First-principles data

Crystal & Symmetry & Case & Method & ΔV$_{rel}$(F_i) [Å^3] & F-induced change in net cell magnetic moment (one atom added) [μB] \\
\hline
MnP-type iridium monosilicide & - & F$_{\mathrm{i}}$ & DFT (r2SCAN) & 12.4 & 0.00 \\
IrLaO$_{3}$ & Pnma, No. 62 & F$_{\mathrm{i}}$ & DFT (r2SCAN) & 2.9 & 0.00 \\
Ga$_{3}$Sc$_{2}$Zn$_{3}$ & Pmmm, No. 47 & F$_{\mathrm{i}}$ & DFT (r2SCAN) & 17.8 & 0.00 \\
Mg2InSbN4 & Pmn21 & interstitial F & DFT (r2SCAN) & 8.0 & 0.00 \\
fluorite-type CoSi2 & Fm-3m & interstitial F & DFT (r2SCAN) & 14.8 & 0.00 \\
GeAsTe2 & P4/mmm & interstitial F & r²SCAN+rVV10 & 112.1 & 0.00 \\
GeNi$_{8}$Si$_{7}$ & P$\bar{1}$, No. 2 & F$_{\mathrm{i}}$ & DFT (r2SCAN) & 15.5 & 0.00 \\